Computed values

single Mo adatom on C-covered Ir(111) (θ_C = 0.25 ML)
functional: r2SCAN+rVV10
remark: the added element's arrangement is assumed
closest C separation at the diffusion saddle point (lowest-barrier hop): 2.01 Å
adatom z coordinate at the saddle point of the easiest hop, with the clean surface's topmost atom at z = 0: 1.00 Å
q_Bader at the saddle point of the easiest hop: 1.07 e
unsigned Hirshfeld spin moment of the adatom in the transition state for the easiest hop: 2.13 μ_B

clean monoclinic HfO2(-111) surface, C atom (in C3H7O; bonded to 3 H and C; one of 2 alike) of the adsorbed product of the step Ti(OiPr)4 → Ti(OiPr)3* + OiPr*, coverage 0.76 per nm²
functional: r2SCAN+rVV10
remark: the product may have lower forms
C–H bond length: 1.09 Å
carbon–carbon bond length: 1.52 Å
height above the topmost non-hydrogen atom of the adsorbate-free surface: 2.6 Å

wurtzite GaN (P63mc), Sc on Ga's site next to Si on Ga's site, charge +1, C1 symmetry
functional: HSE06 at r2SCAN's lattice
average distance between the defect Si atom and 4 neighboring N atoms: 1.776 Å

Si–C bond cleavage by HF in the low-k organosilicate cluster model Si(CH3)(OH)2-CH3 in aqueous solution, 3 further explicit waters, etchant at 1 mol/L, dissociative path
functional: PBE0-D3(BJ)/SMD//B3LYP-D4
remark: this method missed its lab check; no saddle was found, so a constrained structure stands in for it
Gibbs free energy change from the free reactants to the second transition state (formation of the Si–F bond and 2 hydrogen transfers) at 25 °C: 121.7 kJ mol⁻¹

initially clean m-WO3(001) after O → 2 Cl exchange at 5.5 O sites per nm², removal of one surface atom as WO2Cl2(g), 1.08 nm² cell
functional: RPBE//r2SCAN+rVV10
remark: not checked against measurements; a rebuilt layer, which a real surface needn't reach; an upper bound
removal energy of the most easily removed site found, with surface species providing any ligands: -0.85 eV

an O vacancy with added F near the interface of amorphous SiO2 on amorphous InGaZnO4, 0.1 Å into the amorphous SiO2 from interface 2
functional: r²SCAN
remark: one site in one model; shallow levels aren't counted
Fermi-level-independent charge state in the band gap of amorphous InGaZnO4: 1 e

InP (F-43m) with Sc on 6.25% of the In sites (1.2×10²¹ cm⁻³), periodic array of neutral dopants, at the undoped r2SCAN+rVV10 lattice, no spin-orbit coupling
functional: TASK on r2SCAN geometries
remark: not checked against measurements
electron–dopant coupling strength (RMS matrix element × cell volume, Δk = 1.07 Å⁻¹, 0.81 eV from the CB edge): 76 eV Å³

VN (P-6m2, No. 187), Mg impurity, rich limits set by the pure elements or spontaneous vacancies, ignoring other compounds
functional: RPBE on r2SCAN geometries
remark: the same calculation in r2SCAN missed its lab check; a structure wasn't relaxed in its final electronic state; this route is in doubt
equilibrium activation energy Q for diffusion via V vacancies in the V-rich limit, measured from its lowest-energy site: 5.91 eV
activation energy for V-vacancy-mediated diffusion at equilibrium under N-rich conditions, referenced to the most stable site: 3.96 eV

3C-SiC(001)-2×1 with H on all other surface sites, reaction SiH3* + H* → SiH2* + H2(g) (elimination from an adsorbed fragment; the group's H leaves with the other site's H) at the two atoms of one dimer (Si-SiH3 and Si-H), 1.52 nm² cell
functional: r2SCAN+rVV10
remark: the path's product lies well above the lowest
ΔE_ZPE of the reaction, with the products at infinite separation: -0.18 eV

rearranged form of fluorinated rutile TiO2(110), with terminal F and bridging F, recoil ejection of F from the surface, kick along the outward normal to the F atom, which has 1 F-Ti bond to the surface and is outermost, 1.15 nm² cell at 0 K
functional: r²SCAN
F–Ti internuclear separation for the bond holding it to the surface before the recoil is applied: 1.76 Å
pre-kick Bader charge of the kicked F: -0.56 e
pre-recoil average Bader net charge of the titanium atoms bonded to it: 2.36 e

surface step CH3CH2OH* + F* → CH3CH2O* + HF* on an Ru(0001) slab carrying 11.8 preadsorbed F atoms per nm², 1.02 nm² cell
functional: optB88-vdW//rev-vdW-DF2
remark: the same calculation in rev-vdW-DF2 missed its lab check on clean surfaces' barriers; an adsorbed state may be short-lived
reverse E_a relative to isolated adsorbed products: 1.32 eV

a-SiO2 surface with an areal OH density of 4.1 × 10¹⁴ cm⁻², reaction O-Si(NCO)3* + H2O → O-Si(NCO)2(OH)* + HNCO (co-reactant's ligand exchange; following O-H* + Si(NCO)4 → O-Si(NCO)3* + HNCO; the grafted Si is bonded to one O of the surface), 1.45 nm² cell
functional: r2SCAN+rVV10
remark: one patch of a glass that a learned potential made
calculated thin-slab band gap including surface states before the reaction: 6.11 eV
calculated E_gap (thin slab, incl. surface states, TS): 5.47 eV
calculated thin-slab band gap including surface states after the reaction and removal of any gaseous product: 6.31 eV

OH-terminated Si(111) (one OH per surface Si atom), gain peak (mostly the umbrella of CH3 bonded to Si) in the infrared difference spectrum (after less before, reacting groups only, field normal to the surface, 20 cm-1 line width) of the step O-H* + SiMe3(NMe2) → O-SiMe3* + HNMe2, 1.2 nm² cell
functional: r2SCAN+rVV10
remark: an idealized termination; the product may have lower forms
ω_harm: 1270 cm^-1

the aqueous oxidation of the Si-H bond of SiF3-H by ClO⁻, 3 further explicit waters, etchant at 1 mol/L, multistep oxidation
functional: ωB97M-V/C-PCM//B3LYP-D4
remark: this method missed its lab check; only the oxidant's O transfer was searched, and its Cl transfer may be much faster
Δ‡G at 25 °C (greatest increase from the reactants or any preceding local minimum, counting those off the path): 67.4 kJ mol⁻¹
decadic logarithm of the Eyring–Polanyi rate per bond in s⁻¹ at 25 °C with etchant at 1 mol dm⁻³: 1.0

Si2H6* on Mo3Si(110) (Si-terminated) with 14.8 F per nm² pre-adsorbed, 1.35 nm² cell
functional: RPBE//rev-vdW-DF2
remark: the same calculation in rev-vdW-DF2 missed its lab check on clean surfaces; the surface itself rearranges; the layer rearranges into a lower form than its reference; it may split as it lands; an adsorbate has partly split; may include a further rebuilding of the surface; it binds differently on the clean surface
weakening of adsorption relative to the clean surface (positive if weaker): 1.01 eV

bare Rh(111), band of the in-plane vibration of H bonded to three Rh (the lower in wavenumber of 2 such; one mode per cell) at the reacting site after the step H2O → OH* + H* (H2O dissociates at a bond to H), 1.0 nm² cell
functional: r2SCAN+rVV10
remark: such values missed their lab check in r2SCAN+rVV10; the product may have lower forms
ω_harm: 744 cm^-1
harmonic band position after H → D exchange: 526 cm^-1

gas-phase conversion of TaCl5 to Ta(PH2)Cl4 via protonolysis by PH3 with release of HCl
functional: ωB97M-V//ωB97X-D3(BJ)
Eckart transmission coefficient for the highest-energy transition state at 100 °C: 1.2
Eckart transmission coefficient for the highest-energy transition state at 200 °C: 1.1
Eckart transmission coefficient for the highest-energy transition state at 300 °C: 1.1
Eckart transmission coefficient for the highest-energy transition state at 400 °C: 1.1

ZrF4 in amorphous form, reaction Zr* + F* + HBr(g) → ZrBr* + HF(g) at a top Zr atom (originally bonded to 6 F), 1.39 nm² cell
functional: RPBE//r2SCAN+rVV10
remark: not checked against measurements; one site of one small amorphous model
reaction energy of ligand uptake: 0.36 eV

amorphous In-Ga oxide (In:Ga = 1:2), O atom (bonded to 1 In and 2 Ga; 2.95 Å from the defect) at an O vacancy holding one H (charge -1; as H on metal; the missing O was bonded to 3 Ga; nearest metals Ga at 2.0 Å, Ga at 2.0 Å, Ga at 2.6 Å, In at 3.2 Å and Ga at 3.3 Å)
functional: HSE06 on r2SCAN geometries
remark: such values missed their lab check; a learned potential made the glass; metals trap two of the electrons, and in HSE06 such forms are almost never as stable as charge +1
¹⁷O quadrupole coupling C_Q (eQV_zz/h): 5.74 MHz

amorphous In-Ga-Zn oxide (In:Ga:Zn = 3:1:1), Ga atom (bonded to 4 O; 1.80 Å from the defect) at an O vacancy (charge +2; the missing O was bonded to 2 In and 1 Ga; nearest metals Ga at 1.8 Å, In at 2.0 Å, In at 2.5 Å, In at 3.4 Å and Zn at 3.5 Å)
functional: HSE06 on r2SCAN geometries
remark: such values missed their lab check; a learned potential made the glass; includes a lasting rearrangement of the glass
C_Q(⁷¹Ga): 18.1 MHz

In-Ga-O in the amorphous phase (In:Ga at. ratio 2:1), In atom (bonded to 6 O; 2.69 Å from the defect) at interstitial H (charge +1; as a hydroxyl; nearest metals Ga at 2.6 Å, In at 2.7 Å, In at 2.8 Å, In at 2.8 Å and Ga at 3.1 Å)
functional: r²SCAN
remark: not checked against measurements; a learned potential made the glass; without the cell's charged background, about 0.2 eV higher per unit of positive charge; with the core hole its sign may differ
initial-state In 1s core-level shift (CLS) from the mean In binding energy in the defect-free film: 0.47 eV
In 1s binding energy shift without final-state effects, relative to the same atom in the absence of the defect: 0.29 eV

gaseous SiF(OSiH3), name: fluoro(siloxo)silicon
functional: binary-encounter-Bethe (BEB) theory on G0W0 levels//ωB97X-D3(BJ)
remark: not checked against measurements
Maxwellian electron-impact ionization rate coefficient at T_e = 2 eV: 1.6e-16 m³/s
Maxwellian electron-impact ionization rate coefficient at T_e = 3 eV: 1.5e-15 m³/s
Maxwellian electron-impact ionization rate coefficient at T_e = 5 eV: 1.1e-14 m³/s
Maxwellian electron-impact ionization rate coefficient at T_e = 10 eV: 6.2e-14 m³/s

o-Hf0.5Zr0.5O2(100) on a-SiO2, Hf atom (bonded to 6 O at 2.02 to 2.34 Å; 2.1 Å from the defect's centre; 6.3 Å into the orthorhombic Hf0.5Zr0.5O2 from the interface) at an O vacancy (charge -2; 5.9 Å into the orthorhombic Hf0.5Zr0.5O2 from the interface) in a stack
functional: HSE06 ΔSCF
remark: atoms' shifts narrowly missed their lab check; one small model of the interface; the alloy is an ordered stand-in; the frozen core made Hf's shifts 21% too large in test molecules
Hf 4f core-level shift vs. the average line in pristine orthorhombic Hf0.5Zr0.5O2: -1.12 eV

In-Zn-O in the amorphous phase (In:Zn at. ratio 2:1), In atom (bonded to 6 O at 2.10 to 2.28 Å), defect-free, quenched sample 4
functional: r²SCAN
remark: such values missed their lab check, which had only other elements; a learned potential made the glass
¹¹⁵In quadrupolar coupling constant C_Q: -164 MHz
quadrupole asymmetry parameter η: 0.60

Ta2N (P-3m1, No. 164)
functional: PBEsol on rescaled r2SCAN geometries
remark: not checked against measurements
ballistic conductance per cross-sectional area of the bulk crystal for [1-210] transport at 300 K: 0.692 ×10¹⁵ S/m²

GaAs, platinum replacing gallium (Pt_Ga), charge -2, spin 1/2, about Cs symmetry, nucleus: As with 4 Ga at 2.45 to 2.48 Å, 6.26 Å from the atom with the most spin, mean of 2 alike
functional: HSE06
remark: the isotropic part lacks core polarization; in a test radical the isotropic part was over 25% off the all-electron value
⁷⁵As hyperfine principal component A_1 (ordered by increasing magnitude): 41.1 MHz
intermediate-magnitude principal value of the ⁷⁵As hyperfine tensor: 42.0 MHz
arsenic-75 hyperfine tensor eigenvalue with the largest absolute value: 64.8 MHz

Al/W co-substituted Pca2₁ HfO2 (Al on 6.25% of cation sites, W on 3.12% of cation sites), stress-free, one quasi-random Hf29Al2WO64 cell, single domain, axis 1 the long one and 3 along the polarization as counted from fluorite
functional: HSE06
remark: not checked against measurements
stiffness matrix element C11: 234 GPa
stiffness matrix element C22: 387 GPa
stiffness matrix element C33: 383 GPa
stiffness matrix element C23: 120 GPa
stiffness matrix element C13: 51 GPa
stiffness matrix element C12: 92 GPa

single Re atom on free-standing monolayer 1H-WS2 with a V_WS6 vacancy complex (one W and its six S neighbours missing), where it lands, in a periodic sheet of 74 atoms
functional: r2SCAN+rVV10
HOMO energy relative to the vacuum level on the atom's side: -5.76 eV
E_LUMO − E_vac (atom side): -5.26 eV

water-induced Si–Br bond scission in the Si(SiH3)3–Br cluster model of post-halogen-etch Si in aqueous media, 1 further explicit water, in pure water, associative path
functional: r2SCAN-D4/SMD//B3LYP-D4
remark: this method missed its lab check; no saddle was found, so a constrained structure stands in for it
relative Gibbs energy of TS2 (Si-Br cleavage and H transfer, 25 °C, separated reactants = 0): 64.3 kJ mol⁻¹

Nb5B6 (Cmmm, No. 65), with the a axis shorter than b
functional: r2SCAN + Boltzmann transport
remark: this method missed its lab check
ρ_a(295 K), phonon-limited: 10.9 μΩ-cm
electrical resistivity due to phonon scattering at 295 K, current along b: 12.1 μΩ-cm
ρ_c(295 K), phonon-limited: 13.8 μΩ-cm
directionally averaged electron-phonon resistivity at 295 K: 12.1 μΩ-cm

bare Pd(111), C atom (bonded to H and 2 O) of intact adsorbed HCOOH, coverage 0.95 per nm²
functional: RPBE ΔSCF on r2SCAN+rVV10 geometries
remark: not checked against measurements
work-function-corrected C 1s binding-energy shift (φ of the adsorbate-free surface added) relative to C coordinated by H and 2 O in the free HCOOH molecule: -3.01 eV

C (Fd-3m), Be on C's site next to Sn on C's site, charge -1, spin 1/2, about C3v symmetry, nucleus: C with 3 C at 1.52 Å, 1 Be at 1.62 Å and 1 Sn at 2.46 Å, 1.62 Å from the atom with the most spin, mean of 3 alike
functional: DD-PBE0 on HSE06 geometries
¹³C Fermi contact term a: 4.75 MHz
dipolar ¹³C hyperfine coupling constant T (A∥ = a_iso + 2T): 6.80 MHz
Voronoi spin population of the atom: 0.059 electrons